DFT results

Hf$_2$ZrTiO$_2$ in No. 12 / vdW-DF3-opt2 (remark: doubtful: it includes the strain energy of another functional's geometry) / energy of mixing from HfTiO and HfZrO in the P2/m structure 27.70 meV/atom